Relaxed structures from a DFT study of the etch step CCl4(g) → CCl3 (on 2 Ni) + Cl (on 1 Ni), where the CCl3 is held only through its Cl, with no bond from its C to the surface (CCl4 breaking its C-Cl bond) on bare NiO(100)

They can include metastable forms and reference structures, such as a clean host or a free molecule. Learned potentials proposed many of the starting structures, and made any amorphous part.

A slab (CCl4Ni48O48), relaxed in r2SCAN+rVV10 with the first 32 atoms held:
101
Lattice="11.7369 0 0 0 11.7369 0 0 0 22.5" pbc="T T F"
O 1.479 1.464 6
O 4.413 1.464 6
O 7.348 1.464 6
O 10.282 1.464 6
Ni 0.016 2.931 6.016
Ni 2.951 2.931 6.016
Ni 5.885 2.931 6.016
Ni 8.819 2.931 6.016
O 1.479 4.398 6
O 4.413 4.398 6
O 7.348 4.398 6
O 10.282 4.398 6
Ni 0.016 5.865 6.016
Ni 2.951 5.865 6.016
Ni 5.885 5.865 6.016
Ni 8.819 5.865 6.016
O 1.479 7.332 6
O 4.413 7.332 6
O 7.348 7.332 6
O 10.282 7.332 6
Ni 0.016 8.799 6.016
Ni 2.951 8.799 6.016
Ni 5.885 8.799 6.016
Ni 8.819 8.799 6.016
O 1.479 10.266 6
O 4.413 10.266 6
O 7.348 10.266 6
O 10.282 10.266 6
Ni 0.016 11.733 6.016
Ni 2.951 11.733 6.016
Ni 5.885 11.733 6.016
Ni 8.819 11.733 6.016
Ni 1.463 1.461 8.049
Ni 4.397 1.463 8.059
Ni 7.332 1.464 8.057
Ni 10.267 1.464 8.057
O 2.933 2.935 8.057
O 5.867 2.932 8.058
O 8.797 2.933 8.057
O 11.731 2.937 8.056
Ni 1.464 4.397 8.06
Ni 4.399 4.398 8.058
Ni 7.332 4.399 8.059
Ni 10.266 4.398 8.059
O 2.931 5.864 8.059
O 5.866 5.866 8.059
O 8.799 5.866 8.06
O 11.734 5.864 8.059
Ni 1.464 7.331 8.057
Ni 4.399 7.331 8.058
Ni 7.332 7.333 8.059
Ni 10.265 7.331 8.059
O 2.936 8.795 8.056
O 5.865 8.8 8.06
O 8.799 8.799 8.06
O 11.729 8.794 8.056
Ni 1.463 10.266 8.053
Ni 4.397 10.267 8.062
Ni 7.332 10.266 8.059
Ni 10.267 10.267 8.061
O 2.935 11.73 8.07
O 5.866 11.732 8.059
O 8.798 11.732 8.058
O 11.725 11.73 8.069
Ni 2.906 0 10.136
Ni 5.849 -0.001 10.098
Ni 8.779 0 10.097
Ni 11.728 -0.001 10.135
O 1.448 1.474 10.073
O 4.391 1.472 10.11
O 7.317 1.464 10.117
O 10.243 1.473 10.108
Ni 2.914 2.931 10.098
Ni 5.847 2.933 10.1
Ni 8.78 2.932 10.1
Ni 11.713 2.93 10.097
O 1.449 4.398 10.127
O 4.383 4.4 10.121
O 7.317 4.399 10.12
O 10.252 4.4 10.121
Ni 2.912 5.864 10.101
Ni 5.846 5.865 10.102
Ni 8.78 5.865 10.102
Ni 11.713 5.864 10.101
O 1.449 7.327 10.118
O 4.383 7.331 10.12
O 7.317 7.333 10.12
O 10.251 7.331 10.12
Ni 2.911 8.795 10.095
Ni 5.847 8.799 10.103
Ni 8.78 8.8 10.103
Ni 11.714 8.795 10.095
O 1.449 10.242 10.086
O 4.391 10.262 10.13
O 7.317 10.268 10.121
O 10.243 10.261 10.129
Cl 2.907 11.649 12.665
Cl 11.716 11.62 12.651
Cl 1.416 2.387 13.071
C 1.432 0.647 13.371
Cl 1.428 0.331 15.106

A slab (CCl4Ni48O48, net moment 2 μB), relaxed in r2SCAN+rVV10 with the first 32 atoms held:
101
Lattice="11.7369 0 0 0 11.7369 0 0 0 22.5" pbc="T T F"
O 1.479 1.464 6
O 4.413 1.464 6
O 7.348 1.464 6
O 10.282 1.464 6
Ni 0.016 2.931 6.016
Ni 2.951 2.931 6.016
Ni 5.885 2.931 6.016
Ni 8.819 2.931 6.016
O 1.479 4.398 6
O 4.413 4.398 6
O 7.348 4.398 6
O 10.282 4.398 6
Ni 0.016 5.865 6.016
Ni 2.951 5.865 6.016
Ni 5.885 5.865 6.016
Ni 8.819 5.865 6.016
O 1.479 7.332 6
O 4.413 7.332 6
O 7.348 7.332 6
O 10.282 7.332 6
Ni 0.016 8.799 6.016
Ni 2.951 8.799 6.016
Ni 5.885 8.799 6.016
Ni 8.819 8.799 6.016
O 1.479 10.266 6
O 4.413 10.266 6
O 7.348 10.266 6
O 10.282 10.266 6
Ni 0.016 11.733 6.016
Ni 2.951 11.733 6.016
Ni 5.885 11.733 6.016
Ni 8.819 11.733 6.016
Ni 4.403 1.457 8.033
O 11.73 2.933 8.047
Ni 4.392 4.391 8.046
O 2.926 5.875 8.05
O 8.836 8.834 8.032
O 11.709 8.822 8.044
Ni 10.273 10.268 7.997
O 5.882 11.719 8.047
O 8.821 11.703 8.042
Ni 1.466 1.46 8.058
Ni 7.334 1.464 8.062
Ni 10.275 1.464 8.053
O 2.919 2.937 8.108
O 5.878 2.932 8.064
O 8.796 2.934 8.052
Ni 1.461 4.4 8.058
Ni 7.331 4.395 8.065
Ni 10.267 4.399 8.058
O 5.862 5.861 8.061
O 8.796 5.874 8.057
O 11.727 5.878 8.052
Ni 1.466 7.338 8.058
Ni 4.397 7.329 8.061
Ni 7.327 7.327 8.055
Ni 10.271 7.331 8.06
O 2.935 8.795 8.054
O 5.875 8.794 8.058
Ni 1.468 10.277 8.064
Ni 4.399 10.266 8.063
Ni 7.334 10.265 8.058
O 2.926 11.723 8.061
O 11.69 11.692 8.053
O 10.239 10.242 9.859
O 4.426 1.418 10.004
O 4.311 4.36 10.045
Ni 8.819 0.007 10.117
O 7.34 1.444 10.103
O 1.507 1.549 10.054
O 10.244 1.493 10.058
Ni 8.787 2.931 10.102
Ni 11.724 2.935 10.099
O 1.42 4.424 10.077
O 7.304 4.411 10.12
O 10.247 4.407 10.108
Ni 2.891 5.857 10.097
Ni 5.851 5.861 10.107
Ni 8.784 5.863 10.106
Ni 11.712 5.873 10.102
O 1.445 7.346 10.104
O 4.392 7.307 10.116
O 7.319 7.332 10.102
O 10.247 7.352 10.108
Ni 2.919 8.804 10.104
Ni 5.848 8.795 10.106
Ni 8.778 8.792 10.085
Ni 11.733 8.825 10.118
O 1.477 10.252 10.076
O 4.406 10.255 10.11
O 7.347 10.258 10.109
Ni 5.87 11.718 10.095
Ni 2.922 0.008 10.155
Ni 2.969 2.888 10.187
Ni 5.843 2.916 10.156
Ni 11.712 11.723 10.282
C 3.228 2.642 12.084
Cl 11.236 11.279 12.436
Cl 4.987 2.938 12.532
Cl 2.859 0.95 12.576
Cl 2.239 3.739 13.032
